Calculated properties

The (010) surface of Na3AlGeSe (Ima2) (13.8 Å film) was studied in DFT-PBEsol, where its calculated band gap equals 0.48 eV.

A (11-20)-oriented surface of rhombohedral Sn4C3Ge (R3m, No. 160) (film 5.7 angstroms in thickness) was studied in PBE+D3(BJ) (remark: doubtful: it includes the strain energy of another functional's geometry), where its surface energy equals 0.57 J/m2.

Measurements on HgTe (F-43m) find an ionisation energy of 5.5 eV (photoelectric threshold). The (10-10) surface of cinnabar HgTe (P3121) (6.5 Å film) was studied in PBE+D3(BJ), where its ionization potential equals 4.78 eV.

Within DFT-PBEsol, rhombohedral Na2VBiO6 (R3, No. 146) (remark: doubtful) is found to have a hole mass (harmonic mean over directions) of 2.053 m_e.

Lead substituting for niobium (3-fold site) in trigonal Ta2NbN3 (P3, No. 143) (on 1 of 6 sublattice sites) was studied in DFT-r2SCAN (remark: doubtful: it includes the strain energy of another functional's geometry), where its substitution energy equals 5.76 eV.

Within PBEsol+U, tetragonal CaCuO2 (P4/mmm, No. 123) is found to have a density of states within about 0.4 eV of the Fermi level of 0.167 states/eV per atom.

Within DFT-r2SCAN, a (100)-oriented surface of monoclinic GaNbO4 (C2/m, No. 12) (film 6.0 angstroms in thickness) (remark: doubtful: it includes the strain energy of another functional's geometry) is found to have a surface energy of 0.62 J/m2.

Within PET-OMat-S (machine-learned potential), a (001)-oriented surface of scheelite-type ZrGeO4 (film 8.0 angstroms in thickness) is found to have a surface energy of 0.84 J/m2.